RPBE//rev-vdW-DF2 run on splitting of chemisorbed SiH2N(CH3)2 into adsorbed SiHN(CH3)2 and a hydrogen adatom on Si-terminated Mo3Si(110) (remark: the top lies below the separated reactants or products) finished: activation energy from the adsorbed reactant = 0.29 eV
rev-vdW-DF2 run on Mo(NH3)F6* → Mo(NH2)(HF)F5* on the Mo/N-terminated β-Mo2N(001) surface (remark: this method missed its lab check; the program warned about an electronic state; only an estimate, as no saddle converged) finished: activation energy from the adsorbed reactant = 1.69 eV
optB88-vdW//rev-vdW-DF2 run on the reaction CCHCH2CHCCH2CH2CHO* → CCHCH2CHCCH2CH2CO* + H* on Ir(111) (remark: the same calculation in rev-vdW-DF2 missed its lab check) finished: activation energy from the adsorbed reactant = 0.20 eV
optB88-vdW//rev-vdW-DF2 run on the reaction Ru(cymene)(chd)* → Ru(cyclo[C(CH(CH3)2)CHCHC(CH2)CHCH])(chd)* + H* on Ru(0001) precovered with 3.8 NH per nm², 1.59 nm² cell, chd: 1,3-cyclohexadiene, cymene: p-cymene (remark: the same calculation in rev-vdW-DF2 missed its lab check on clean surfaces' barriers) finished: activation energy from the adsorbed reactant = 0.74 eV
RPBE//rev-vdW-DF2 run on CH3CHCH3* → CH3CCH3* + H* on Ni/Si-terminated NiSi(111) (remark: the barrier may be too low, as DFT didn't follow the whole path) finished: activation energy from the adsorbed reactant = 1.53 eV
rev-vdW-DF2 run on the reaction IrH(PF3)2* → IrH(PF3)* + PF3* on Si-terminated IrSi(011) (axes b < a < c) (remark: this method missed its lab check) finished: activation energy from the adsorbed reactant = 1.28 eV
RPBE//rev-vdW-DF2 run on TiNCl2* → TiNCl* + Cl* on N/Ti-terminated TiN(100) finished: activation energy from the adsorbed reactant = 1.44 eV
optB88-vdW//rev-vdW-DF2 run on decomposition of surface-bound RuH(PF3)3 to RuH(PF3)2* and PF3* on Ru/Si-terminated CsCl-type RuSi (110) (remark: the same calculation in rev-vdW-DF2 missed its lab check) finished: activation energy from the adsorbed reactant = 0.82 eV
optB88-vdW//rev-vdW-DF2 run on surface reaction C2H5* → CH3CH* + H* on the Si-terminated MnP-type RhSi(011) surface (axes b < a < c) (remark: the same calculation in rev-vdW-DF2 missed its lab check) finished: activation energy from the adsorbed reactant = 1.26 eV
rev-vdW-DF2 run on reaction Al(CH2CHCH2)(N(CH3)2)2* → Al(CH2CHCH2)(N(CH3)2)* + N(CH3)2* on Al/Ir-terminated IrAl(110) (remark: this method missed its lab check) finished: activation energy from the adsorbed reactant = 0.97 eV, transition-state level on the energy profile, with the gas-phase reactant as zero = -2.62 eV
RPBE//rev-vdW-DF2 run on dissociation of adsorbed SiHN(CH3)2 into SiN(CH3)2* and H* on Si-terminated C54 TiSi2(111) finished: activation energy from the adsorbed reactant = 0.63 eV
rev-vdW-DF2 run on dissociation of adsorbed CH2NH into adsorbed CH2 and NH on the Si-terminated TaSi2(10-12) surface (remark: this method missed its lab check; the surface itself rearranges) finished: activation energy from the adsorbed reactant = 0.97 eV, transition-state level on the energy profile, with the gas-phase reactant as zero = -1.08 eV
r²SCAN+rVV10//rev-vdW-DF2 run on the reaction Mo(CO)5* → Mo(CO)4* + CO* on Mo(110) (remark: the same calculation in rev-vdW-DF2 missed its lab check; the barrier may be too low, as DFT didn't follow the whole path) finished: activation energy from the adsorbed reactant = 0.22 eV
RPBE//rev-vdW-DF2 run on the reaction Zr(CH3NCH2)* → Zr* + CH3NCH2* on Si-terminated ZrSi2(021) (axes c < a < b) finished: activation energy from the adsorbed reactant = 1.52 eV
rev-vdW-DF2 run on CHCHC(a) → CHC(a) + CH(a), CoSi(100), Co/Si termination (remark: this method missed its lab check) finished: activation energy from the adsorbed reactant = 1.80 eV
RPBE//rev-vdW-DF2 run on elementary step CH3N(CH)CH2* + * → CH3NCH* + CH2* on Cu(111) finished: activation energy from the adsorbed reactant = 1.52 eV
optB88-vdW//rev-vdW-DF2 run on the reaction AlH2(N(CH3)2)* → AlH(N(CH3)2)* + H* on W(110) (remark: the same calculation in rev-vdW-DF2 missed its lab check) finished: activation energy from the adsorbed reactant = 0.06 eV, transition-state level on the energy profile, with the gas-phase reactant as zero = -3.24 eV
rev-vdW-DF2 run on reaction cyclo[C(CH3)(O)CHCHCHCH]* → (MeCp)* + O* on Rh(111) (remark: this method missed its lab check) finished: activation energy from the adsorbed reactant = 0.45 eV
RPBE//rev-vdW-DF2 run on CNHC* → CNC* + H* on Ni(111) finished: activation energy from the adsorbed reactant = 1.32 eV
optB88-vdW//rev-vdW-DF2 run on CH3CHCH2* → CH2CHCH2* + H* on Al/Rh-terminated RhAl(110) (remark: the same calculation in rev-vdW-DF2 missed its lab check) finished: activation energy from the adsorbed reactant = 0.78 eV, transition-state level on the energy profile, with the gas-phase reactant as zero = -0.20 eV
rev-vdW-DF2 run on AlH(CH3)2(a) → AlH(CH3)(a) + CH3(a), NiAl(110), Al/Ni termination (remark: this method missed its lab check) finished: activation energy from the adsorbed reactant = 0.39 eV, transition-state level on the energy profile, with the gas-phase reactant as zero = -1.40 eV
rev-vdW-DF2 run on splitting of chemisorbed CoH(PF3) into adsorbed Co(PF3) and a hydrogen adatom on Si-terminated CoSi2(111) (remark: this method missed its lab check) finished: activation energy from the adsorbed reactant = 0.15 eV
optB88-vdW//rev-vdW-DF2 run on bond scission in MoO2Cl* yielding MoO2* + Cl* on hexagonal MoSi2(10-11) terminated by Si atoms (remark: the same calculation in rev-vdW-DF2 missed its lab check) finished: activation energy from the adsorbed reactant = 0.61 eV
r²SCAN+rVV10//rev-vdW-DF2 run on reaction Ni(tmeda)Cl2* → Ni(CH3N(CH3)CH2CHN(CH3)CH3)Cl2* + H* on Si-terminated NiSi2(111), tmeda: tetramethylethylenediamine (remark: the same calculation in rev-vdW-DF2 missed its lab check; may be bound too weakly, as this method favours another spin; a much lower path may exist; it probably has a faster way to split) finished: activation energy from the adsorbed reactant = 3.00 eV, transition-state level on the energy profile, with the gas-phase reactant as zero = 1.64 eV
optB88-vdW//rev-vdW-DF2 run on AlH(CH2CHCH2)(a) → AlH(a) + CH2CHCH2(a), CoAl(110), Al/Co termination (remark: the same calculation in rev-vdW-DF2 missed its lab check; the barrier may be too low, as DFT didn't follow the whole path) finished: activation energy from the adsorbed reactant = 0.91 eV
rev-vdW-DF2 run on reaction AlH(iPr-amd)* → AlH* + iPr-amd* on Al-terminated θ-CuAl2(001), iPr-amd: N,N'-diisopropylacetamidinate (remark: this method missed its lab check; the saddle has no imaginary mode on a rigid slab) finished: activation energy from the adsorbed reactant = 1.11 eV
optB88-vdW//rev-vdW-DF2 run on detachment of a C atom from a C6* chain to give CCCCC* + C* on RuAl(100) with Al termination, chain-C6: a chain of bare carbon atoms (remark: the same calculation in rev-vdW-DF2 missed its lab check) finished: activation energy from the adsorbed reactant = 1.69 eV
rev-vdW-DF2 run on reaction Al(CH3)* → Al* + CH3* on Al-terminated Al3Ti(110) (remark: this method missed its lab check) finished: activation energy from the adsorbed reactant = 1.08 eV
optB88-vdW//rev-vdW-DF2 run on elementary step AlF2I* → AlF2* + I* on the Al-terminated (110) surface of γ-TiAl (remark: the same calculation in rev-vdW-DF2 missed its lab check; the top lies below the separated reactants or products) finished: activation energy from the adsorbed reactant = 0.27 eV, transition-state level on the energy profile, with the gas-phase reactant as zero = -2.04 eV
r²SCAN+rVV10//rev-vdW-DF2 run on the reaction SiH2F* → SiH2* + F* on Si-terminated tetragonal WSi2(112) (remark: the same calculation in rev-vdW-DF2 missed its lab check) finished: activation energy from the adsorbed reactant = 0.77 eV